* Al3BP4 (010) surface in Cm, 5.6 Å slab: DFT (PBE) surface energy 0.75 J/m²
* Sn5Li2 (100) surface in P4/mbm, 15.3 Å slab: PET-OMAD-S (machine-learned potential) surface energy 0.48 J/m²
* AlIn2P2Sb (100) surface in I4mm, 5.6 Å slab: DFT (r2SCAN) surface energy 0.56 J/m²
* moganite (SiO2) in C2/c, (001) surface, 10.3 Å film: WC (remark: doubtful: it includes the strain energy of another functional's geometry) surface energy 2.30 J/m² [measured: SiO2 (amorphous): mean surface energy 0.259 J/m² (296 K, heat of solution)]
* PdAs2 in Pa-3, (001) surface, 12.2 Å film: DFT (PBE) surface energy 0.72 J/m²
* PdFe (11-20) surface in R-3m, 9.5 Å slab: DFT (PBE) surface energy 1.66 J/m²
* CsCl-type FeCo (110) surface, 6.0 Å slab: DFT (PBE) surface energy 2.33 J/m²
* MoNaO2 (11-20) surface in R-3m, 8.5 Å slab: RPBE (remark: doubtful: it includes the strain energy of another functional's geometry) surface energy 0.76 J/m²
* Nb2CN in Imm2, (100) surface, 7.5 Å film: MACE-MPA-0 (machine-learned potential) surface energy 2.14 J/m²
* Mo (111) surface, 6.3 Å slab: DFT (PBEsol) surface energy 3.47 J/m² [measured: Mo (Im-3m): mean surface energy 1.96 J/m² (solid at melting point)]
* In2Ni3Sb2 (001) surface in C2/m, 9.9 Å slab: DFT (r2SCAN) surface energy 0.67 J/m²
* Cr3Te2Se in P-6m2, (11-20) surface, 3.8 Å film: DFT (PBEsol) surface energy 0.32 J/m²
* CuAl2-type CrSb2 in I4/mcm, (101) surface, 10.8 Å film: MACE-MPA-0 (machine-learned potential) surface energy 0.47 J/m²
* PdNiSi2 in P21/m, (001) surface, 11.7 Å film: DFT (PBEsol) surface energy 1.93 J/m²
* MnLaSi (100) surface in P4/nmm, 8.0 Å slab: DFT (PBEsol) surface energy 1.33 J/m²
* hcp Ag (0001) surface in P63/mmc, 19.1 Å slab: SCC-DFTB (tight binding) surface energy 1.08 J/m² [measured: Ag (Fm-3m): mean surface energy 1.086 J/m²]
* Ti3CrCN3 in Cm, (010) surface, 7.5 Å film: DFT (PBEsol) surface energy 2.98 J/m²
* Sc3AlN4 in R-3m, (11-20) surface, 7.8 Å film: PW91 (remark: doubtful: it includes the strain energy of another functional's geometry) surface energy 2.79 J/m²
* InNaSe2 (11-20) surface in R-3m, 7.9 Å slab: DFT (PBEsol) surface energy 0.33 J/m²
* ε-TaN (10-10) surface in P-62m, 10.6 Å slab: DFT (r2SCAN) (remark: doubtful: it includes the strain energy of another functional's geometry) surface energy 3.54 J/m²
* TaCrO4 (010) surface in Cmmm, 6.6 Å slab: PET-OMat-S (machine-learned potential) surface energy 0.52 J/m²
* In2GaP2As in Imm2, (010) surface, 12.2 Å film: PET-OMat-S (machine-learned potential) surface energy 0.60 J/m²
* YPtCd in I4mm, (110) surface, 5.2 Å film: DFT (PBEsol) surface energy 0.98 J/m²
* Hf2CN (11-20) surface in R-3m, 9.7 Å slab: DFT (r2SCAN) (remark: doubtful: it includes the strain energy of another functional's geometry) surface energy 3.55 J/m²
* B3 MgSe (110) surface, 12.6 Å slab: DFT (r2SCAN) surface energy 0.54 J/m²
* MgSr2H6 (10-10) surface in P-3m1, 14.1 Å slab: DFT (PBEsol) surface energy 0.75 J/m²
* MgSiO3 (100) surface in C2/m, 12.3 Å slab: DFT (PBEsol) surface energy 0.24 J/m²
* dhcp Al (0001) surface, 11.8 Å slab: DFT-LDA (remark: doubtful: it includes the strain energy of another functional's geometry) surface energy 1.00 J/m² [measured: Al (fcc, Fm-3m): mean surface energy 1.1 J/m²]
* SiS2 (001) surface in Pa-3, 11.4 Å slab: PW91 (remark: doubtful: it includes the strain energy of another functional's geometry) surface energy -1.45 J/m²
* ZnNaP (100) surface in P4/nmm, 8.0 Å slab: PBE+D3 surface energy 0.92 J/m²
* NiRuGeSi (001) surface in P21, 9.5 Å slab: DFT (PBE) surface energy 1.53 J/m²
* L10 GaTi (110) surface in P4/mmm, 3.9 Å slab: PET-OMat-S (machine-learned potential) surface energy 1.34 J/m²